Computed values

formula	symmetry	system	method	remark	result
an isolated pair of neutral Mg and Ge atoms	-	lowest electronic state found, relative to the separate atoms	scalar-relativistic ωB97M-V	not checked against measurements	interatomic potential energy U(r) at r = 1.1 Å 42.51 eV; interatomic potential energy U(r) at r = 1.2 Å 29.45 eV; interatomic potential energy U(r) at r = 1.3 Å 20.89 eV; interatomic potential energy U(r) at r = 1.4 Å 15.03 eV; interatomic potential energy U(r) at r = 1.5 Å 10.64 eV; interatomic potential energy U(r) at r = 1.6 Å 7.352 eV
a-SiO2 (4.1 OH/nm²)	-	reaction [C4H7O2]* + MoO2Cl2 → Cl* + [C4H7O2]MoO2Cl at a full inhibitor layer of butanoic acid (bound by nPrCOOH + OH* → C4H7O2* + H2O; 3.4 per nm²), less one molecule per cell,, 1.45 nm² supercell	rev-vdW-DF2//r2SCAN+rVV10	not checked against measurements; one patch of a glass that a learned potential made; the separated products may be too high; the slab has a lower form	energy of the separated products relative to the separated reactants 0.67 eV
rock salt magnesium oxide	-	Na_i	hybrid DFT (HSE06)	a lower state may be missing; this method missed its lab check	highest stable charge state 1 e; lowest value of q among the stable charge states 0.00 e
CH3CH2CH2CH3 adsorbed on Si-terminated ZrSi2(021) (axes c < a < b)	-	-	RPBE//rev-vdW-DF2	the same calculation in rev-vdW-DF2 missed its lab check	chemisorption or physisorption energy (negative if bound) 0.19 eV; formation energy referenced to gas-phase CH4 and H2 2.58 eV
gaseous SeH(SH)	-	name: hydrido(sulfanyl)selenium	ωB97M-V//ωB97X-D3(BJ)	-	contribution of selenium 4p atomic orbitals to the molecular orbital holding the excess electron in the relaxed anion 51 %; contribution of sulfur 3p atomic orbitals to the molecular orbital holding the excess electron in the relaxed anion 45 %; rms radius of the anion orbital holding the extra electron after geometry relaxation 2.2 Å
substitutional Zn at a site 2.1 Å below the Cu(111) surface	-	-	rev-vdW-DF2	-	h_Zn above the clean-surface top atomic plane -2.04 Å; displacement Δr of Zn from its nominal lattice site 0.02 Å; shortest Zn–Cu distance 2.56 Å; Bader effective charge of Zn 0.24 e; max. host atom displacement 0.05 Å
aluminum arsenide (AlAs)	F-43m	substitutional Sn on the Al sublattice at an anti-phase boundary on (110), translated along the interface relative to the ideal geometry, total charge +1	DFT (r2SCAN)	-	distance between tin and its closest atom, for Sn on the site nearest the fault plane 2.604 Å; distance between Sn and its closest neighboring atom, far from the fault 2.598 Å
monoclinic hafnium oxide	-	Pd_Hf, charge 0, atom: O with 3 Hf at 2.06 to 2.11 Å, 2.8 Å from the defect	DFT (r2SCAN)	-	ground-state Bader charge of O -1.29 e; Bader charge difference Δq of O (defective minus pristine crystal) 0.06 e
freestanding Al2O3 thin film with (100) surfaces and 6 cation layers derived from the bulk θ structure (C2/m)	-	hkl for a 11.8 × 2.9 × 5.6 Å cell, ε_biax = -2%, bare	r2SCAN+rVV10	not checked against measurements; the k-mesh can miss a band edge	average bulk-based EA of the two surfaces 1.35 eV
isolated neutral N–Pt diatomic system	-	lowest-lying state found, unrestricted orbitals	scalar-relativistic LDA	unlike r2SCAN's	difference between the numbers of majority- and minority-spin electrons at 0.4 Å 1; difference between the numbers of majority- and minority-spin electrons at 0.6 Å 1
pristine Pt(111)	-	one impact of a neutral 14.3 eV Xe atom, polar angle of incidence 45°, impact parameters of 1.17 Å and 1.94 Å with respect to two first-layer Pt atoms, surface temperature 0 K, depth counted downward from the top host atom	r2SCAN molecular dynamics	one trajectory, not a mean	total kinetic energy of the slab atoms after 1.3 fs 0.00 eV; total kinetic energy of the slab atoms after 16.5 fs 0.00 eV; total kinetic energy of the slab atoms after 30.6 fs 0.00 eV; total kinetic energy of the slab atoms after 44.8 fs 0.00 eV; total kinetic energy of the slab atoms after 59.1 fs 0.01 eV; total kinetic energy of the slab atoms after 74 fs 0.15 eV
Ti(N(CH3)2)2Cl adsorbed on N/Ti-terminated TiN(100)	-	-	rev-vdW-DF2	-	Bader net charge Q_ads -0.21 e; adsorption-induced work function shift Δφ for a surface area of 1.07 nm² per adsorbate -0.26 eV; upper end of the adsorbate's harmonic vibrational spectrum 3055 1/cm
aqueous conversion of [Ti(C6H11NO4)(OH)2] (distorted octahedral, singlet, ligand bound by 1 alcohol O, 1 alcohol OH, 1 amine N and 1 carboxyl O, protonated at coordinated alcohol O) to [Ti(C6H10NO4)(OH)] (trigonal bipyramidal, singlet, ligand bound by 2 alcohol O, 1 amine N and 1 carboxyl O)	-	balanced by liquid water; ligand, in any protonation state: bicinate	ωB97M-V/SMD//B3LYP-D4 with no outer waters	not checked against measurements	standard ΔG at 25 °C 6.6 kJ/mol
the aqueous cleavage of the Si-H bond of SiH(GeH3)F-H (a cluster model of SiGe) by OH⁻	-	3 further explicit waters, etchant at 1 mol/L, associative path	ωB97M-V/SMD//B3LYP-D4	this method missed its lab check	ΔG of the reactant complex vs. separated reactants (25 °C) 33.5 kJ/mol; G(first intermediate, adduct) − G(separated reactants) at 25 °C -24.3 kJ/mol; Gibbs free energy change at 25 °C from the separated reactants to the second intermediate, with the bond broken and a new group bonded to the central atom 12.6 kJ/mol; G_rel of the product complex (25 °C, reference: infinitely separated reactants) -99.3 kJ/mol
the reaction SiBr2I* → SiBr2* + I* on Si-terminated hexagonal MoSi2(10-11)	-	-	harmonic transition-state theory on RPBE//rev-vdW-DF2	the surface itself rearranges	log₁₀ of the forward rate constant kf (s⁻¹) at 200 °C 12.0; log₁₀ of the forward rate constant kf (s⁻¹) at 300 °C 12.2; log₁₀ of the forward rate constant kf (s⁻¹) at 400 °C 12.3; log10 of the reverse rate coefficient in s⁻¹ per surface site at 300 °C, for unit coverages of the reacting species 5.3
AlHCl → AlCl + H (gas phase)	-	-	r2SCAN-D4//ωB97X-D3(BJ)	not checked against measurements	dissociation energy at 0 K 1.75 eV
process e⁻ + Al(O2CH)2 → Al(O2CH) + O2CH⁻ (dissociative attachment, gas phase)	-	-	r2SCAN-D4//ωB97X-D3(BJ)	not checked against measurements	thermodynamic energy threshold E_thr at 0 K 0.73 eV
amorphous In-Ga-Zn oxide (In:Ga:Zn = 3:1:1)	-	O atom (bonded to 3 In; 3.81 Å from the defect) at an O vacancy (charge +2; the missing O was bonded to 4 In; nearest metals In at 2.3 Å, In at 2.4 Å, In at 2.5 Å, In at 2.6 Å and In at 3.6 Å)	DFT (r2SCAN)	not checked against measurements; a learned potential made the glass; without the cell's charged background, about 0.2 eV higher per unit of positive charge; with the core hole its sign may differ	O 1s BE shift (initial state only) vs. mean O BE of the defect-free film 0.02 eV; change in the atom's initial-state O 1s binding energy on introducing the defect 0.10 eV
gas-phase reaction e + SiHCl2I → SiHCl2 + I⁺ + 2e	-	-	B2GP-PLYP-D3(BJ)//ωB97X-D3(BJ)	not checked against measurements	thermodynamic energy threshold E_thr at 0 K 13.39 eV
anatase TiO2 with 1 Nd for Ti and 1 Ta for Ti in 8 formula units	-	lowest arrangement found, stress-free, space group P1, the ideal anatase cell's axes a ≤ b, single domain at 0 K and fixed strain	DFT (LDA)	the same calculation in r2SCAN+rVV10 missed its lab check; the cell is polar, so this may be a frozen ferroelectric's response	differential permittivity along a averaged over fields from −1 to +1 MV/cm 41.2; polarization change ΔP along a under 1 MV/cm applied in the dielectrically stiffer sense 3.45 μC/cm2; stored energy density at 1 MV/cm along a (stiffer field polarity) 1.71 J/cm³; induced polarization P_ind (1 MV/cm, E ∥ a, softer sense) 3.66 μC/cm2; energy storage density at 1 MV/cm along the a axis, in the softer sense 1.84 J/cm³
transition state for diffusion of O into the Si-terminated C54-TiSi2(111) surface	-	axes a < b < c, 1.5 O atoms/nm², between its most stable site on the surface and that up to 2.15 Å deep	rev-vdW-DF2	the clean surface is partly reconstructed	wavenumber ν̃ of the lower of two localised O modes across the path in a static lattice 444 1/cm; ν⊥(O) (higher of two modes perpendicular to the path, fixed host) 569 1/cm
electron-attachment-induced cleavage of vapor-phase BHBr into neutral BBr and the atomic hydrogen anion	-	-	r2SCAN-D4//ωB97X-D3(BJ)	not checked against measurements	thermodynamic energy threshold E_thr at 0 K 2.38 eV
iPrOH adsorbed on Ge(100)-(2×1), with one Cl on each dimer atom	-	molecularly adsorbed at 0.78 per nm²	ωB97M-V//r2SCAN+rVV10	not checked against measurements	E_slab+ads − E_slab − E_ads,free -0.48 eV
a shorted capacitor of polar (Pca21) Hf0.5Zr0.5O2 (001) between Mo(110) electrodes	-	8 cation planes thick, ordered alloy, bcc Mo strained to fit the film, abrupt single-domain model, polarization counted from cubic fluorite, with 1 O removed for each outermost cation at its top interface, polarized away from the top interface, at the interface that the polarization points away from	r2SCAN+rVV10	not checked against measurements	density of atomic contacts across the interface between film-side Hf and electrode-side Mo 16.4 per nm²; d_min(Hf_film–Mo_electrode) 2.76 Å; average Hf(film)–Mo(electrode) bond length 3.38 Å; density of atomic contacts across the interface between film-side Zr and electrode-side Mo 15.1 per nm²; d_min(Zr_film–Mo_electrode) 2.79 Å; average Zr(film)–Mo(electrode) bond length 3.33 Å